Calculated properties

## BiTeO₄ in C2
DFT-r2SCAN results
5p orbital population per Te atom (occupied states): 1.6
normalized first moment of the occupied Te 5p projected density of states about the VBM: -4.80 eV
2p orbital population per O atom (occupied states): 5.0
normalized first moment of the occupied O 2p projected density of states about the VBM: -2.60 eV